crystal; symmetry; system; theory; result
Mg4S2SeTe; P3m1; (11-20) surface, 6.3 Å film; HSE06; calculated electronic band gap 3.5 eV
SeS2; C2; -; PBE+D3(BJ); ΔE_mix vs. P3121 Se and P3121 S 22.92 meV/atom